First-principles data

L10 NiPd [No. 123], P4/mmm ordered phase, 67% dissimilar pairs by MEAM (force field) → E − E(P4/mmm order, 22% unlike pairs) -14.77 meV/atom